Computed values

With GGA-PBEsol, we obtain for a nanosheet of Nb2TiSe6 a density of states within about 0.4 eV of the Fermi level of 0.527 states/eV per atom. With HSE, we obtain for a (110)-oriented surface of tetragonal Ca5Mg4Y (space group P4/mmm, #123) (10.9 Å film) (remark: doubtful: it includes the strain energy of another functional's geometry) a surface energy of 0.56 J/m2. With r²SCAN, we obtain for a neutral Mn-on-Fe antisite defect (next to 2 Mn and 6 Si) in trigonal MnFeSi (space group P3m1, #156) (36-atom cell) (remark: not the ground state; doubtful) a net spin moment of the cell of 11 μB and a largest spin moment on one atom of 2.817 μB. Calculations on a neutral O vacancy (2-fold site) in Hg2Sb2O7 (space group Fd-3m) (44-atom cell) with r²SCAN yield a calculated widest gap near the Fermi level of 0.829 eV and a calculated gap between filled and empty levels of 0.829 eV.